hybrid DFT (HSE06) run on MoVSi (space group P4/nmm, tetragonal) finished: computed band gap = 0.00 eV